Simulation summary

r²SCAN+rVV10 run on originally adsorbate-free diamond(100) with rows of non-buckled dimers in 2×1 order, with 23.7 H nm⁻² added by adsorption, reaction 1/2 H2(g) → H(surface), lateral cell area of 1.01 nm² (remark: this method missed its lab check on metals; a rebuilt layer, which a real surface needn't reach; r2SCAN+rVV10's magnetism here may be an artefact) finished: mean reaction energy between zero coverage and this coverage = -1.35 eV, mean energy of reaction for raising the coverage from 19.8 per nm² to this value = -0.21 eV
RPBE//r²SCAN+rVV10 run on monolayer MoS2 + 5.7 O/nm² adsorbed, reaction 1/2 O2(g) → O(surface), lateral cell area of 1.40 nm² (remark: not checked against measurements; a rebuilt layer, which a real surface needn't reach) finished: mean reaction energy between zero coverage and this coverage = -0.76 eV, mean energy of reaction for raising the coverage from 2.9 per nm² to this value = -1.28 eV
rev-vdW-DF2//r²SCAN+rVV10 run on rearranged fluorinated m-ZrO2(-111) with surface F, after HF adsorption to a coverage of 1.5 nm⁻², reaction HF(g) → HF(surface, split or whole), lateral cell area of 1.33 nm² (remark: not checked against measurements) finished: mean reaction energy between zero coverage and this coverage = -0.83 eV, mean energy of reaction for raising the coverage from 0.8 per nm² to this value = -0.77 eV
rev-vdW-DF2//r²SCAN+rVV10 run on initially bare Cu(111), after adsorbing 4.6 O per nm², reaction H2O(g) → O(surface) + H2(g), 0.66 nm² cell (remark: r2SCAN+rVV10 missed its lab check) finished: mean reaction energy between zero coverage and this coverage = 0.76 eV
rev-vdW-DF2//r²SCAN+rVV10 run on clean (110) surface of rutile-phase TiO2 following HF adsorption to a coverage of 0.9 molecules/nm², reaction HF(g) → HF(surface, split or whole), lateral cell area of 1.15 nm² (remark: not checked against measurements; sensitive to the slab's thickness) finished: mean reaction energy between zero coverage and this coverage = -1.49 eV
r²SCAN+rVV10 run on Si0.5Ge0.5(100), with OH on each dimer's Si and H on its Ge, on alternate sides of the row, after replacing 3.3 OH per nm² by F, reaction OH(surface) + 1/2 F2(g) → F(surface) + 1/2 O2(g) + 1/2 H2(g), lateral cell area of 1.23 nm² (remark: this method missed its lab check on metals; one random arrangement of the alloy) finished: mean reaction energy between zero coverage and this coverage = -0.73 eV
r²SCAN+rVV10 run on restructured a-Si3N4 with NH2 and NH groups after substituting Cl for 1.7 NH2 groups per nm², reaction NH2(surface) + 1/2 Cl2(g) → Cl(surface) + 1/2 N2(g) + H2(g), lateral cell area of 1.16 nm² (remark: not checked against measurements; its edge-sharing tetrahedra may be unusually reactive; one patch of a glass that a learned potential made) finished: mean reaction energy between zero coverage and this coverage = -0.47 eV
r²SCAN+rVV10 run on hydroxylated monoclinic HfO2 (001) slab, 7.6 bridging OH per nm², 3.8 OH per nm² replaced by F, reaction OH(surface) + 1/2 F2(g) → F(surface) + 1/2 O2(g) + 1/2 H2(g), lateral cell area of 1.05 nm² (remark: not checked against measurements) finished: mean reaction energy between zero coverage and this coverage = -0.78 eV
r²SCAN+rVV10 run on Si(110):H, one H on each top Si atom, after substituting Br for 9.6 H per nm², reaction H(surface) + 1/2 Br2(g) → Br(surface) + 1/2 H2(g), lateral cell area of 1.25 nm² (remark: this method missed its lab check on metals; a rebuilt layer, which a real surface needn't reach) finished: mean reaction energy between zero coverage and this coverage = -1.16 eV
RPBE//r²SCAN+rVV10 run on restructured pre-fluorinated w-ZnO(10-10) carrying F, after O-to-F exchange of 2.2 O nm⁻² at 2 F per O removed, reaction O(surface) + F2(g) → 2 F(surface) + 1/2 O2(g), lateral cell area of 1.34 nm² (remark: not checked against measurements; a rebuilt layer, which a real surface needn't reach) finished: mean reaction energy between zero coverage and this coverage = -3.87 eV
rev-vdW-DF2//r²SCAN+rVV10 run on reconstructed hydroxylated hexagonal La2O3(0001) (OH-terminated) with 5.0 OH/nm² replaced by Br, reaction OH(surface) + HBr(g) → Br(surface) + H2O(g), lateral cell area of 1.20 nm² (remark: not checked against measurements; a rebuilt layer, which a real surface needn't reach) finished: mean reaction energy between zero coverage and this coverage = -0.82 eV, mean energy of reaction for raising the coverage from 2.5 per nm² to this value = -0.52 eV
rev-vdW-DF2//r²SCAN+rVV10 run on initially unpassivated iridium (111) surface with sulfur adsorbed to an areal density of 11.8 atoms/nm², reaction 1/2 S2(g) → S(surface), lateral cell area of 0.76 nm² (remark: r2SCAN+rVV10 missed its lab check; a rebuilt layer, which a real surface needn't reach) finished: mean reaction energy between zero coverage and this coverage = -1.78 eV, mean energy of reaction for raising the coverage from 7.9 per nm² to this value = -0.53 eV
r²SCAN+rVV10 run on initially bare RuAl(110), after adsorbing 1.0 N per nm², reaction 1/2 N2(g) → N(surface), 1.00 nm² cell (remark: this method missed its lab check; r2SCAN+rVV10's magnetism here may be an artefact) finished: mean reaction energy between zero coverage and this coverage = -0.98 eV
HSE06//r²SCAN+rVV10 run on rearranged form of bare β-Ga2O3(010), after adsorbing 10.2 H per nm², reaction 1/2 H2(g) → H(surface), 1.37 nm² cell (remark: not checked against measurements; a rebuilt layer, which a real surface needn't reach) finished: mean reaction energy between zero coverage and this coverage = -0.53 eV, mean energy of reaction for raising the coverage from 7.3 per nm² to this value = -0.39 eV
HSE06//r²SCAN+rVV10 run on AlN (10-10) surface, bare before adsorption, with 2.2 × 10¹⁴ H atoms/cm² adsorbed, reaction H(g) → H(surface), lateral cell area of 0.93 nm² (remark: not checked against measurements) finished: mean reaction energy between zero coverage and this coverage = -3.11 eV
RPBE//r²SCAN+rVV10 run on initially unpassivated nickel (110) surface with hydrogen adsorbed to an areal density of 1.5 atoms/nm², reaction 1/2 H2(g) → H(surface), lateral cell area of 0.68 nm² (remark: r2SCAN+rVV10 missed its lab check; its electronic state is in doubt) finished: mean reaction energy between zero coverage and this coverage = -0.13 eV
RPBE//r²SCAN+rVV10 run on initially bare Ag(100), after adsorbing 12.0 Br per nm², reaction HBr(g) → Br(surface) + 1/2 H2(g), 1.33 nm² cell (remark: r2SCAN+rVV10 missed its lab check; a rebuilt layer, which a real surface needn't reach) finished: mean reaction energy between zero coverage and this coverage = -0.35 eV
HSE06//r²SCAN+rVV10 run on GaAs (110) surface, bare before adsorption, with 11.8 × 10¹⁴ Cl atoms/cm² adsorbed, reaction 1/2 Cl2(g) → Cl(surface), lateral cell area of 1.35 nm² (remark: r2SCAN+rVV10 missed its lab check on metals; a rebuilt layer, which a real surface needn't reach) finished: mean reaction energy between zero coverage and this coverage = -1.42 eV, mean energy of reaction for raising the coverage from 8.9 per nm² to this value = -0.92 eV
r²SCAN+rVV10 run on initially bare (100) surface of TiN after N→O exchange of 5.6 per nm², reaction N(surface) + 1/2 O2(g) → O(surface) + 1/2 N2(g), lateral cell area of 0.71 nm² (remark: not checked against measurements) finished: mean reaction energy between zero coverage and this coverage = -1.93 eV
rev-vdW-DF2//r²SCAN+rVV10 run on (2×2) phase of oxygen on Ru(0001) (0.25 monolayer, threefold hcp sites) after fluorine adsorption to a coverage of 11.9 atoms nm⁻², reaction 1/2 F2(g) → F(surface), lateral cell area of 1.01 nm² (remark: r2SCAN+rVV10 missed its lab check; a rebuilt layer, which a real surface needn't reach) finished: mean reaction energy between zero coverage and this coverage = -2.57 eV, mean energy of reaction for raising the coverage from 7.9 per nm² to this value = -1.92 eV
r²SCAN+rVV10 run on hydroxylated rutile SnO2(110), with 4.7 terminal OH and 4.7 bridging OH per nm², after replacing 4.7 OH per nm² by F, reaction OH(surface) + 1/2 F2(g) → F(surface) + 1/2 O2(g) + 1/2 H2(g), 1.29 nm² cell (remark: not checked against measurements; sensitive to the slab's thickness) finished: mean reaction energy between zero coverage and this coverage = -0.56 eV
r²SCAN+rVV10 run on initially unpassivated tungsten (110) surface with hydrogen adsorbed to an areal density of 4.7 atoms/nm², reaction H(g) → H(surface), lateral cell area of 0.85 nm² (remark: this method missed its lab check) finished: mean reaction energy between zero coverage and this coverage = -3.20 eV
rev-vdW-DF2//r²SCAN+rVV10 run on InP (110) surface, bare before adsorption, with 2.7 × 10¹⁴ F atoms/cm² adsorbed, reaction HF(g) → F(surface) + 1/2 H2(g), lateral cell area of 1.47 nm² (remark: r2SCAN+rVV10 missed its lab check on metals; a rebuilt layer, which a real surface needn't reach) finished: mean reaction energy between zero coverage and this coverage = -0.63 eV
rev-vdW-DF2//r²SCAN+rVV10 run on initially unpassivated aluminum (111) surface with sulfur adsorbed to an areal density of 10.9 atoms/nm², reaction 1/2 S2(g) → S(surface), lateral cell area of 0.83 nm² (remark: r2SCAN+rVV10 missed its lab check; a rebuilt layer, which a real surface needn't reach) finished: mean reaction energy between zero coverage and this coverage = -2.55 eV, mean energy of reaction for raising the coverage from 7.3 per nm² to this value = -2.65 eV
RPBE//r²SCAN+rVV10 run on F-exchanged α-cristobalite SiO2(101) (initially 4.9 single silanols per nm², 4.9 OH per nm² replaced by F), reaction OH(surface) + 1/2 F2(g) → F(surface) + 1/2 O2(g) + 1/2 H2(g), lateral cell area of 1.63 nm² (remark: not checked against measurements) finished: mean reaction energy between zero coverage and this coverage = -0.73 eV
rev-vdW-DF2//r²SCAN+rVV10 run on F-covered Ge(100) at 9.4 F atoms/nm², starting from the clean p(2×2) buckled-dimer surface, reaction F(g) → F(surface), lateral cell area of 1.28 nm² (remark: r2SCAN+rVV10 missed its lab check on metals; a rebuilt layer, which a real surface needn't reach) finished: mean reaction energy between zero coverage and this coverage = -4.55 eV
r²SCAN+rVV10 run on initially bare Mo(100), after adsorbing 5.1 Cl per nm², reaction HCl(g) → Cl(surface) + 1/2 H2(g), 0.79 nm² cell (remark: this method missed its lab check; a rebuilt layer, which a real surface needn't reach; r2SCAN+rVV10's magnetism here may be an artefact) finished: mean reaction energy between zero coverage and this coverage = -2.51 eV
RPBE//r²SCAN+rVV10 run on initially bare MgO(100), after replacing 2.8 O per nm² by 2 Cl each, reaction O(surface) + 2 HCl(g) → 2 Cl(surface) + H2O(g), 1.41 nm² cell (remark: not checked against measurements; a rebuilt layer, which a real surface needn't reach) finished: mean reaction energy between zero coverage and this coverage = -0.68 eV, mean energy of reaction for raising the coverage from 0.7 per nm² to this value = -0.76 eV
RPBE//r²SCAN+rVV10 run on NiAl (110) surface, bare before adsorption, with 13.0 × 10¹⁴ O atoms/cm² adsorbed, reaction H2O(g) → O(surface) + H2(g), lateral cell area of 0.92 nm² (remark: r2SCAN+rVV10 missed its lab check; a rebuilt layer, which a real surface needn't reach; r2SCAN+rVV10's magnetism here may be an artefact) finished: mean reaction energy between zero coverage and this coverage = -1.04 eV
RPBE//r²SCAN+rVV10 run on OH-terminated a-InGaZnO4 (rearranged) after substitution of Cl for 1.7 OH per nm², reaction OH(surface) + HCl(g) → Cl(surface) + H2O(g), lateral cell area of 1.16 nm² (remark: not checked against measurements; one patch of a glass that a learned potential made) finished: mean reaction energy between zero coverage and this coverage = -0.77 eV, mean energy of reaction for raising the coverage from 0.9 per nm² to this value = -0.57 eV
HSE06//r²SCAN+rVV10 run on hydroxylated bixbyite In2O3(111) [3.4 bridging OH nm⁻², 0.6 OH nm⁻² → F], reaction OH(surface) + 1/2 F2(g) → F(surface) + 1/2 O2(g) + 1/2 H2(g), lateral cell area of 1.78 nm² (remark: not checked against measurements) finished: mean reaction energy between zero coverage and this coverage = -0.73 eV